First-principles data

We ran LAK on r2SCAN geometries on an In atom (bonded to 4 O and 1 H; to 5 O without the defect; 1.96 Å from the defect) at an O vacancy holding one H (charge +1; as H on metal; the missing O was bonded to 1 In and 2 Ga; nearest metals Ga at 1.9 Å, In at 2.2 Å, Ga at 2.3 Å, Ga at 3.1 Å and Ga at 3.7 Å) in a-In-Ga-O (cation ratio In:Ga = 1:2) (remark: such values missed their lab check, which had only other elements; a learned potential made the glass) and found that its indium-115 quadrupolar coupling C_Q is 331 MHz.
We ran HSE06 on r2SCAN geometries on an In atom (bonded to 5 O and 1 H; to 5 O without the defect; 1.88 Å from the defect) at interstitial H (charge -1; as H on metal; nearest metals In at 1.8 Å, In at 1.9 Å, In at 3.0 Å, In at 3.1 Å and In at 3.1 Å) in a-In-Ga-O (cation ratio In:Ga = 3:1) (remark: such values missed their lab check, which had only other elements; a learned potential made the glass; usually not the lowest form at this charge) and found that its indium-115 quadrupolar coupling C_Q is -247 MHz.
We ran LAK on r2SCAN geometries on an In atom (with a share of the trapped electrons; neighbours O at 2.14, 2.16, 2.17 and 2.18 Å; nearest metal In at 3.05 Å; 5.47 Å from the defect) at interstitial H (charge -1; as a hydroxyl; nearest metals In at 2.6 Å, In at 2.7 Å, In at 2.7 Å, In at 3.0 Å and In at 3.1 Å) in a-In-Zn-O (cation ratio In:Zn = 5:1) (remark: such values missed their lab check, which had only other elements; a learned potential made the glass; it may ionize in a larger cell; metals trap two of the electrons, and in HSE06 such forms are almost never as stable as charge +1; includes a lasting rearrangement of the glass) and found that its indium-115 quadrupolar coupling C_Q is -91 MHz and its electric field gradient asymmetry parameter is 0.40.
We ran LAK on r2SCAN geometries on an In atom (bonded to 5 O; 3.95 Å from the defect) at an O vacancy holding one H (charge +1; as H on metal; the missing O was bonded to 1 In and 2 Ga; nearest metals Ga at 1.8 Å, In at 2.2 Å, Ga at 2.5 Å, Ga at 3.4 Å and Ga at 3.8 Å) in amorphous indium gallium zinc oxide with an atomic ratio of In:Ga:Zn = 2:3:1 (remark: such values missed their lab check, which had only other elements; a learned potential made the glass) and found that its indium-115 quadrupolar coupling C_Q is -305 MHz.
When an In atom (with a share of the trapped electrons; neighbours O at 2.17, 2.20, 2.25 and 2.27 Å; nearest metal In at 2.98 Å; 1.91 Å from the defect) at an O vacancy holding one H (charge -1; as H on metal; the missing O was bonded to 4 In; nearest metals In at 1.7 Å, In at 1.9 Å, In at 2.6 Å, In at 2.6 Å and In at 4.0 Å) in amorphous In-Ga-Zn oxide (In:Ga:Zn = 10:1:1) is calculated with r2SCAN (remark: such values missed their lab check, which had only other elements; a learned potential made the glass; it may ionize in a larger cell; metals trap two of the electrons, and in HSE06 such forms are almost never as stable as charge +1), the indium-115 quadrupolar coupling C_Q is 124 MHz and the electric field gradient asymmetry parameter is 0.45.
We ran LAK on r2SCAN geometries on an In atom (bonded to 5 O; to 6 O without the defect; 2.58 Å from the defect) at an O vacancy (charge 0; the missing O was bonded to 1 In and 3 Zn; nearest metals Zn at 1.6 Å, Zn at 2.1 Å, Zn at 2.3 Å, In at 2.6 Å and Zn at 3.3 Å) in a-In-Zn-O (cation ratio In:Zn = 1:5) (remark: such values missed their lab check, which had only other elements; a learned potential made the glass) and found that its indium-115 quadrupolar coupling C_Q is 250 MHz.
We ran HSE06 on r2SCAN geometries on an In atom (bonded to 6 O at 2.07 to 2.26 Å) in amorphous In2O3 (defect-free, quenched sample 6) (remark: such values missed their lab check, which had only other elements; a learned potential made the glass) and found that its indium-115 quadrupolar coupling C_Q is -221 MHz.
We ran HSE06 on r2SCAN geometries on an In atom (bonded to 5 O at 2.05 to 2.24 Å) in a-In-Ga-O (cation ratio In:Ga = 2:1) (quenched structure 5, no defects) (remark: such values missed their lab check, which had only other elements; a learned potential made the glass) and found that its indium-115 quadrupolar coupling C_Q is 320 MHz.